DD-PBE0 on HSE06 geometries run on α-quartz silica, C dopant on a Si site complexed with a Ga dopant on a Si site (C_Si–Ga_Si), charge 0, spin 1/2, about C1 symmetry, nucleus: Si with 4 O at 1.61 to 1.62 Å, 3.52 Å from the atom with the most spin finished: spin-up minus spin-down electron count in the atom's Voronoi cell = 0.000 electrons
r2SCAN+rVV10 run on Mo(110)-(2×1) with 0.5 ML of O in threefold hollow sites, Cl atom (in AlCl2; bonded to Al; Cl-Al 2.12 Å) of reacted AlCl3 (split into AlCl2 (on O) and Cl (on Mo)), θ = 0.89 nm⁻² (remark: other products may be lower) finished: height along the surface normal, measured from the adsorbate-free slab's topmost heavy atom = 2.0 Å
r²SCAN run on N on O's site in amorphous InGaZnO4 of low density (5.53 g/cm³), at an O site originally bonded to Ga at 1.83 Å, Zn at 1.98 Å, In at 2.16 Å, Zn at 2.49 Å (remark: a learned potential made the glass; not checked against measurements, and a related check on crystals missed; a single hole may be bound too weakly; one site in one model) finished: correlation energy U including structural relaxation = 0.94 eV
harmonic transition-state theory on r2SCAN+rVV10//rev-vdW-DF2 run on the reaction SiHF* → SiH* + F* on Ru(0001) (remark: the same calculation in rev-vdW-DF2 missed its lab check on barriers; the barrier may be far too high, as the path may not begin at the reactant's lowest pose) finished: log10 of the reverse rate constant in s⁻¹ at 300 °C, per site at unit coverages = 9.0
HSE06-D3//r2SCAN+rVV10 run on AlMe2Cl adsorbed on hydroxylated monoclinic HfO2(-111), with 2.3 terminal OH, 2.3 bridging OH and 2.3 H2O per nm², not dissociated, surface concentration 0.76E14 cm-2 (remark: not checked against measurements; counts from the monomer, though the vapour can be largely dimers; a bond of the surface opens) finished: adsorption energy E_ads (negative = exothermic) = -2.33 eV
RPBE//r2SCAN+rVV10 run on Si(100)-(2×1), with one H on each dimer atom, after adsorbing 5.1 HCl per nm², removal of one surface atom as SiCl2(g), 1.18 nm² cell (remark: not checked against measurements; a rebuilt layer, which a real surface needn't reach; an upper bound) finished: lowest removal energy found among the sites, with any ligands supplied by the surface = 1.09 eV